r²SCAN run on Be₈BCl₃F₁₆ in P6/m, no. 175, (0001)-oriented surface finished: surface energy σ = 0.01 J/m^2
r²SCAN run on TiMo₂P in I4̄2m, no. 121, (110)-oriented surface finished: surface energy σ = 1.89 J/m^2
r²SCAN run on Ta₃Ni₂Si in Fd3̄m, no. 227, (100)-oriented surface, no spin finished: surface energy σ = 2.86 J/m^2
r2SCAN+rVV10 run on tantalum triselenide (TaSe₃) in P2₁/m, no. 11, (101̄)-oriented surface finished: surface energy σ = 0.20 J/m^2
r²SCAN run on BaTcO₃ in Pm3̄m, no. 221, (210)-oriented surface finished: surface energy σ = 1.55 J/m^2
r2SCAN+rVV10 run on Ir₂TeS₃ in Pnma, no. 62, (201)-oriented surface (remark: may be polar) finished: surface energy σ = 1.03 J/m^2
r²SCAN run on Nb₃Pt₃Au₂ in P4₂/n, no. 86, (103)-oriented surface finished: surface energy σ = 1.84 J/m^2
r²SCAN run on Nb₂Co₃Rh₃ in Im3̄m, no. 229, (110)-oriented surface finished: surface energy σ = 2.55 J/m^2
r²SCAN run on Fe₂PN₃ in Cmc2₁, no. 36, (310)-oriented surface finished: surface energy σ = 1.37 J/m^2
r2SCAN+rVV10 run on Hf₃Ge₂As₄ in Pnma, no. 62, (102)-oriented surface finished: surface energy σ = 1.36 J/m^2
r²SCAN run on Hf₁₂N₁₃ in I4/m, no. 87, (100)-oriented surface finished: surface energy σ = 1.90 J/m^2
r²SCAN run on Mg₄TiO₅ in I4/mmm, no. 139, (112)-oriented surface finished: surface energy σ = 1.16 J/m^2
r²SCAN run on Cu₃MgGaSnO₆ in C2, no. 5, (010)-oriented surface (remark: may be polar) finished: surface energy σ = 1.12 J/m^2
r²SCAN run on KZn₈GaAl₁₀S₂₄ in P1, no. 1, (111)-oriented surface (remark: perhaps lowered by a distortion) finished: surface energy σ = 0.62 J/m^2
r²SCAN run on TbIr₂P in P2₁/c, no. 14, (102)-oriented surface finished: surface energy σ = 1.52 J/m^2
r²SCAN run on ScPt5Ge in I4/mmm, (116) surface finished: surface energy σ = 1.69 J/m^2